Within ωB97X-D3(BJ), gaseous NiHF⁻ (doublet, anion of: fluorohydridonickel) is found to have a distance between Ni and H of 1.555 Å, a distance between Ni and F of 1.850 Å and a F–Ni–H angle of 172 deg.